First-principles data

## a-InGaZnO4 (low density, 5.24 g/cc), In atom (bonded to 5 O; 3.61 Å from the defect) at interstitial H (charge +1; as a hydroxyl; nearest metals Ga at 2.5 Å, Zn at 2.5 Å, Zn at 2.9 Å, In at 3.1 Å and In at 3.4 Å)
r²SCAN results
remark: not checked against measurements; a learned potential made the glass; without the cell's charged background, about 0.2 eV higher per unit of positive charge; with the core hole its sign may differ
initial-state In 1s core-level shift (CLS) from the mean In binding energy in the defect-free film: -0.23 eV
defect-induced initial-state shift in the In 1s binding energy of the same atom: 0.16 eV